Calculated properties

When iridium diffusing by the vacancy mechanism in zirconium disilicide (space group No. 63) (replacing Zr, paired with a vacancy on the Zr sublattice, axis lengths c < a < b) is calculated with DFT-r2SCAN (remark: not checked against measurements), the Eb(solute–vacancy), with Eb > 0 for attraction is 0.37 eV.

We ran PBEsol on r2SCAN geometries on titanium diffusing by the vacancy mechanism in molybdenum monocarbide (space group No. 187) (replacing molybdenum, with a molybdenum-site vacancy as its partner) (remark: not checked against measurements) and found that its Eb(solute–vacancy), with Eb > 0 for attraction is 0.28 eV.

When Ru migration by the vacancy mechanism in NiAl (space group Pm-3m) (starting from Ru on Al's site and a vacancy of Al, whose lowest pair has Ru moved to Ni's site) is calculated with PBEsol on r2SCAN geometries (remark: not checked against measurements; a lower, disordered structure isn't counted), the Eb(solute–vacancy), with Eb > 0 for attraction is 0.26 eV.